Simulation summary

Formula, Symmetry, System, Functional, Remark, Result, experimental value
InSbS3, "Cmc2_1, No. 36", -, rVV10, without LO-TO splitting, highest Γ-point phonon frequency 293 cm⁻¹, -
ordered SrZr0.5Ti0.5O3, "C2/m, No. 12", "(001) biaxial strain, ε = +1.6%", rMS-RPBEl, -, ΔE vs. the undeformed cell 5.640 meV/atom; average in-plane stress (tensile positive) 4.487 GPa, -
Sc5Ir, "C2/m, No. 12", -, DFT (r2SCAN), -, DOS near EF (about ±0.2 eV) 1.147 states/eV per atom, -
tungsten phosphide, "P-6m2, No. 187", -, DFT (r2SCAN), -, ΔHf -0.43 eV per atom, -
indium(I) sulfide, "R-3m, No. 166", -, hybrid DFT (HSE06), -, DOS near EF (about ±0.2 eV) 0.289 states/eV per atom, -
ordered ZrTaSi0.5Ge0.5, "Imma, No. 74", "(001) biaxial strain, ε = +2%", DFT (PBEsol), -, DOS near EF (about ±0.4 eV) 0.467 states/eV per atom; ΔE vs. the undeformed cell 15.82 meV/atom; average in-plane stress (tensile positive) 6.714 GPa, -
La7In, "Fm-3m, No. 225", -, DFT (PBEsol), -, volume 31.6 Å^3/atom, -
Ag3SbS2Te2, C2, -, DFT (LDA), doubtful: the gap is so narrow that the bands may be crossed or inverted, calculated band-gap energy 0.09 eV, -
ZnSnSSe, "R-3m, No. 166", -, HSE03, -, calculated band-gap energy 0.00 eV, -
InTi2Mo, P4/mmm, -, hybrid DFT (HSE06), doubtful: it includes the strain energy of another functional's geometry, ΔHf -0.28 eV per atom, -
CdCu4, "I4/m, No. 87", -, hybrid DFT (HSE06), -, min. optical phonon freq. at Γ (imag. as negative) 110.5 cm⁻¹, -
MnCo, "Pmma, No. 51", at p = 8 GPa, optB86b-vdW, without LO-TO splitting, highest Γ-point phonon frequency 336 cm⁻¹, -
ordered Cd0.75Zn0.25S0.75Te0.25, "P3m1, No. 156", "(0001)-plane biaxial strain: +3%, cell clamped out of plane", Stillinger-Weber (force field), -, ΔE vs. the undeformed cell 21.74 meV/atom; average in-plane stress (tensile positive) 4.227 GPa, -
CaAl2Ge2, "P-3m1, No. 164", -, hybrid DFT (HSE06), -, calculated band-gap energy 0.00 eV, -
K3NbO4, Imm2, -, r2SCAN0, -, calculated minimum direct band gap 5.255 eV, -
half-Heusler HfIrBi, -, -, r2SCANh, -, volume 21.7 Å^3/atom, -
rocksalt niobium carbide, -, "(110) biaxial strain, ε = +2%", DFT (PBEsol), -, electron-phonon coupling parameter 0.920; electronic mean free path at T = 300 K 3.429 nm, unstrained NbC (Fm-3m): electron–phonon coupling constant = 0.61
ordered In0.25Ga0.25Al0.5Sb0.5As0.5, "Cm, No. 8", uniaxial strain ∥ [010]: +2.4%, PET-MAD-S 1.6 (machine-learned potential), -, min. optical phonon freq. at Γ (imag. as negative) 43.38 cm⁻¹, -
Ag2CdSnSTe3, Cm, "-3% uniaxial strain along [010], other dimensions held", PET-OMat-S (machine-learned potential), -, min. optical phonon freq. at Γ (imag. as negative) 23.98 cm⁻¹, -
Ag3PS2Te2, "C2, No. 5", -, DFT (r2SCAN), -, mean P-site bond distance (CN = 2) 2.062 angstrom, -
Na2TaBiO6, "R3, No. 146", "(10-10) biaxial strain, ε = -0.8%", MACE-MPA-0 (machine-learned potential), -, volume 12.9 Å^3/atom, -
Cu2Ga2Sn, P-3m1, -, DFT (PBEsol), -, min. optical phonon freq. at Γ (imag. as negative) 70.54 cm⁻¹, -
Mn3ZnC, "Pm-3m, No. 221", -, HISS, -, calculated band-gap energy 0.00 eV, -
LaHS2, "P2_1/m, No. 11", -, PBEsol+D3, -, ΔHf -1.58 eV per atom, -